Simulation summary

[optB86b-vdW] GaIn₂Al₃Se₆, nanosheet (remark: doubtful: it includes the strain energy of another functional's geometry): mixing energy relative to isostructural In₅GaSe₆ and Al₅GaSe₆ sheets = -12.23 meV/atom
[DFT-PBE] copper(II) selenide (CuSe) (space group P6₃/mmc, hexagonal): cell parameter a = 3.872 angstrom, lattice parameter c = 5.328 angstrom, mass density = 6.842 g/cm3, mean NN distance = 2.602 angstrom, shortest nearest-neighbor distance = 2.602 angstrom; vs experiment: CuSe (klockmannite, P63/mmc): density 5.99 g/cm³ (natural mineral)
[DFT (LDA)] cadmium chloride (CdCl₂) (space group R3̄m, rhombohedral): electron effective mass m* = 0.34 mₑ
[DFT-r2SCAN] Mo₂NbCN₂ (space group P3m1, trigonal), (112̄0) face, film thickness 5.8 Å: DOS within ~0.2 eV of E_F = 0.579 states/eV per atom